Computed values

Compound & Space group & Method & Remark & Polycrystalline longitudinal sound velocity [km s⁻¹] & Polycrystalline transverse sound velocity [km s⁻¹] & Debye temperature from elastic constants [K] \\
\hline
CoCu$_7$ & No. 225 & PET-OMat-S (machine-learned potential) & not the ground state & 4.923 & 2.426 & 357.5 \\
Y$_5$ScN$_4$ & No. 12 & GGA-PBEsol & - & 5.830 & 3.236 & 415.6 \\
ordered La$_2$Pt$_2$Mg$_{0.5}$Cd$_{0.5}$ & No. 12 & GGA-PBEsol & - & 3.533 & 1.681 & 197.6 \\
W2CrFe & Fm-3m & MACE-MPA-0 (machine-learned potential) & - & 5.346 & 2.577 & 361.8 \\
Mo6SnGe & Pm-3 & r²SCAN & - & 6.282 & 3.424 & 452.6 \\
Ca6SnS8 & Fm-3m & PET-OMat-S (machine-learned potential) & - & 5.804 & 3.430 & 388.7 \\
In$_2$AgZn & No. 6 & r²SCAN & - & 3.160 & 1.462 & 177.9 \\
Mo$_3$Pb & No. 223 & PET-OMAD-S (machine-learned potential) & - & 5.293 & 2.773 & 360.6 \\
Ba3CaSi8 & R32 & HISS & - & 5.512 & 3.261 & 372.4 \\
HfNi$_4$Ga & No. 65 & GGA-PBEsol & - & 5.486 & 2.930 & 417.3 \\
ordered GdP$_{0.75}$Sb$_{0.25}$ & No. 65 & GGA-PBEsol & - & 4.477 & 2.627 & 299.7 \\
ordered Al$_{1.5}$Ga$_{0.5}$Te$_3$ & No. 1 & GGA-PBEsol & - & 3.164 & 1.853 & 194.5 \\
TaTiNb$_4$Si$_4$ & No. 83 & GGA-PBEsol & - & 6.999 & 4.121 & 546.5 \\
ordered Mg$_{0.25}$Cd$_{0.5}$Zn$_{0.25}$Te & No. 8 & GGA-PBEsol & - & 3.383 & 1.654 & 173.6 \\
HfTa$_3$P$_4$ & No. 221 & HSE & - & 5.525 & 3.115 & 407.1 \\
LiCuGa$_2$Se$_3$S & No. 1 & GGA-PBEsol & - & 4.358 & 2.296 & 276.1 \\
CuAg$_3$ & No. 221 & PET-OMAD-S (machine-learned potential) & - & 4.106 & 1.948 & 262.5 \\
MnVCo$_6$In$_4$ & No. 12 & GGA-PBEsol & - & 5.183 & 2.659 & 372.2 \\
CaC$_2$N$_2$SeS & No. 2 & GGA-PBEsol & doubtful: it relaxed to a cell whose proportions differ from the given one's by over 8% & 4.316 & 2.436 & 310.5 \\
Ti$_2$ZrC & No. 12 & GGA-PBEsol & - & 5.901 & 3.034 & 408.6 \\
ordered AlP$_{0.2}$As$_{0.4}$Sb$_{0.4}$ & No. 44 & GGA-PBEsol & - & 5.480 & 3.061 & 348.3 \\
MgPSe & Pmn21 & GGA-PBEsol & - & 5.046 & 2.731 & 331.3 \\
CrBiO$_4$ & No. 15 & GGA-PBEsol & doubtful: it relaxed to a cell whose proportions differ from the given one's by over 8% & 5.112 & 2.410 & 348.1 \\
ScZrZn2 & Fm-3m & MACE-MPA-0 (machine-learned potential) & - & 4.779 & 2.738 & 342.7 \\
Mg2BeHgTe4 & P-42m & HSE & - & 3.603 & 1.879 & 199.6 \\
CsBaIrH$_6$ & No. 216 & PET-OMat-S+D3(BJ) (machine-learned potential) & - & 2.831 & 1.389 & 184.5 \\
Mo$_3$AlGa$_2$Sb$_3$ & No. 42 & GGA-PBEsol & - & 5.928 & 3.659 & 468.2 \\
Li$_3$Ag$_2$AuAt$_6$ & No. 157 & GGA-PBEsol & - & 2.002 & 0.806 & 82.62 \\
half-Heusler LiMgBi & - & PET-OMAD-S (machine-learned potential) & - & 3.355 & 2.004 & 223.9 \\
Sc$_6$Ir$_3$CuAg$_2$ & No. 71 & GGA-PBEsol & - & 4.596 & 2.157 & 280.4 \\
ordered AlAs$_{0.5}$Sb$_{0.5}$ & No. 31 & GGA-PBEsol & - & 5.088 & 2.821 & 316.1 \\
Sc$_3$BSn & No. 221 & GGA-PBEsol & - & 6.433 & 4.030 & 490.7 \\